Calculated properties

| compound | space group | method | occupation n_5p per Cs atom | centroid of the occupied Cs 5p PDOS (E_VBM = 0) [eV] | occupation n_5d per Ce atom | occupation n_4f per Ce atom | centroid of the occupied Ce 4f PDOS (E_VBM = 0) [eV] | occupation n_4d per Y atom |
|---|---|---|---|---|---|---|---|---|
| monoclinic Cs3CeY2Te6 | C2/m, No. 12 | r²SCAN+rVV10 | 6.0 | -9.26 | 1.8 | 1.2 | -0.14 | 1.8 |